Computed values

Task: estimate the PBEsol at r²SCAN's lattice result for the Si–Si complex (Si_{Hf}–Si_{Hf}) in monoclinic HfO2 (space group P21/c, #14) (charge -2, C1 symmetry, local vibrational mode: the highest of 2, mainly a stretch of O-Si) (remark: its lab check passed, but had no case like this).
Answer: harmonic wavenumber 871 cm^-1

Q: What does scalar-relativistic Hartree-Fock give for the germanium–tungsten neutral-atom pair in isolation (spin treatment: unrestricted, state: lowest found) (remark: unlike r2SCAN's)?
A: The 2M_S at R = 1 Å is 2 and the 2M_S at R = 1.3 Å is 4.

Q: What does r²SCAN+rVV10 give for the reaction [C4H9O3P]H* + MoO2Cl2 → [C4H9O3P]MoO2Cl* + HCl at a full inhibitor layer of butylphosphonic acid (bound by BuPO3H2 → PC4H10O3* + ½ H2; 5.9 per nm²), less one molecule per cell, on Mo (110), bare (A = 1.54 nm² per cell) (remark: not checked against measurements; the reference layer relaxed to a lower form)?
A: The reaction energy including product desorption, relative to the separated reactants is 0.40 eV.

Q: What does r²SCAN + a wind-force scattering model give for the jump of one host Lu atom into a neighboring Lu vacancy in LuSi (space group Cmcm) (3.58 Å jump with fractional vector -0.5, 0.22, -0.5) (remark: this method missed its lab check; its sign is often wrong in transition metals)?
A: The wind effective valence times resistivity, K, with the current parallel to the atomic jump (negative sign for a wind force along the electron flow) is -172 μΩ cm, the K (= Z_wind·ρ, j ∥ a, negative along the electron flow) is -307 μΩ cm, the K (= Z*w·ρ, I ∥ b, negative along the electron flow) is -168 μΩ cm and the electron-wind coefficient K = Z*_wind ρ for current along c (negative for a push along the electron flow) is -15 μΩ cm.

Q: What does HSE06 give for Br on the O site (Br_{O}) in corundum (Al2O3) (μ_tot(q = +5) = 0 μB, μ_tot(q = +4) = 1 μB) (remark: it has rearranged away from the named sites; one charge is never the lowest (negative U); an unsure charge correction)?
A: The transition level ε(+5/+4) measured from the VBM is 1.19 eV and the transition level ε(+5/+4) measured down from the CBM is 6.92 eV.

Task: estimate the harmonic transition-state theory on RPBE//rev-vdW-DF2 result for surface decomposition of AlH(CH3)Cl* to Al(CH3)Cl* + H* on the Al termination of Al3Ti(110).
Answer: log10 of the forward rate coefficient in s⁻¹ at 200 °C 10.1, log10 of the forward rate coefficient in s⁻¹ at 300 °C 10.8, log10 of the forward rate coefficient in s⁻¹ at 400 °C 11.2, log10 of the site-normalized backward rate constant in s⁻¹ at unit coverages, 300 °C 10.9 and log10 of the reactive sticking coefficient at 300 °C 0.0

Q: What does HISS give for N on O's site in amorphous In-Zn oxide (In:Zn = 1:1) (at an O site originally bonded to In at 2.08 Å, In at 2.12 Å, In at 2.15 Å, Fermi level at the conduction band minimum, against ½N2 and ½O2) (remark: a learned potential made the glass; not checked against measurements, and a related check on crystals missed; one site in one model; may include the glass's own relaxation)?
A: The defect formation energy, q = -1 is 4.03 eV.

Q: What does r²SCAN ΔSCF give for the S–F complex (S_{O}–F_{i}) in α-quartz SiO2 (space group P3221, #154) (charge +1, atom: S with 1 F at 1.63 Å and 2 Si at 2.22 to 2.23 Å, part of the defect) (remark: such values missed their lab check, which had only other elements; less sure, as charge may have moved towards the hole)?
A: The S 2p core-level shift with respect to S_O in the 0 charge state is 4.60 eV and the final-state contribution to the S 2p core-level shift relative to S on the O site in charge state 0 is -0.15 eV.

Task: estimate the RPBE//r²SCAN+rVV10 result for the etch step (*N)2(*NH)Si(OH) + HCl(g) → (*N)2SiCl(OH)···*NH2 (HCl adding across the Si-N back bond (to *NH)) on β-Si3N4(0001) with 6.0 OH and 6.0 NH per nm² (1.50 nm² cell) (remark: not checked against measurements; the surface is metastable, as it has a lower form).
Answer: adsorption energy of the pre-reaction complex (negative if exothermic) -0.03 eV and product energy relative to the separated reactants at the best site found 1.84 eV

Q: What does RPBE give for tungsten segregated at the Ru(0001)∥N-terminated WC-type TaN(0001) coincidence interface (solute coverage 1 atom per 1.01 nm², 16:13 coincidence cell, 13.9° rotation, TaN strained 2.2% and 2.2%) (remark: not checked against measurements; an idealized interface, with no sites tried inside the TaN)?
A: The minimum segregation energy over all sites, relative to a substitutional site in bulk Ru (negative if bound) is -0.60 eV.

Q: What does r²SCAN + Boltzmann transport with a constant mean free path give for Mo2As3 (space group C2/m, #12) (r2SCAN-relaxed structure, b < c < a) (remark: this method missed its lab check; the bands' parts of the mean Hall coefficient nearly cancel, so unequal scattering could change even its sign; so anisotropic that a polycrystal's value can lie far from the mean)?
A: The effective carrier density derived from the magnitude of the averaged Hall coefficient at 295 K is 1.53 ×10²² cm⁻³ and the Hall mobility per nm of mean free path at 295 K is 1.20 cm2/V·s.

Task: estimate the PBE0-D3(BJ)//ωB97X-D3(BJ) result for the vapor-phase elimination of atomic F from MoOFCl to give MoOCl (remark: not checked against measurements).
Answer: BDE at 0 K 5.51 eV

Q: What does PBE0-D3(BJ)/SMD//B3LYP-D4 with no outer waters give for the formation of [In(C5H5N)(H2O)5]³⁺ from [In(H2O)6]³⁺ and C5H5N in water with loss of H2O (ligand, in any protonation state: pyridine) (remark: the same calculation in ωB97M-V/SMD missed its lab check; the method's mean absolute error on like measurements is 8.8 log units)?
A: The log10 of the association constant at 25 °C is 5.0.

Q: What does r²SCAN+rVV10 give for initially clean amorphous InGaZnO4 after adsorption of 12.0 HCl/nm² (surface area of 1.16 nm² per cell) (remark: a rebuilt layer, which a real surface needn't reach; from a provisional projection; one patch of a glass that a learned potential made)?
A: The mean ICOHP of the intact Ga–O back bonds before modification, for surface Ga bonded to 1 Cl of the added atoms is -6.12 eV and the avg. ICOHP (Ga–O back bonds, intact), after modification, surface Ga bound to 1 added Cl is -4.48 eV.

Task: estimate the r²SCAN on r²SCAN+rVV10 geometries result for intact adsorbed acetone on p(2×2) asymmetric-dimer reconstruction of clean Si(100) (0.85 nm⁻² coverage).
Answer: vacuum-level shift upon adsorption (vs. the adsorbate-free surface) -0.29 eV

Task: estimate the HSE06 result for an interstitial water molecule (undissociated or as an OH pair) in a-Ga2O3 (at a site beside a void where it rests at charge 0 as two hydroxyls, with O bonded to Ga at 1.90 Å, Ga at 1.92 Å, and O bonded to Ga at 1.87 Å, Ga at 2.25 Å, Fermi level at the conduction band minimum, against water vapour) (remark: a learned potential made the glass; not checked against measurements, and a related check on crystals missed; without dispersion; one site in one model).
Answer: defect formation energy, q = 0 -1.10 eV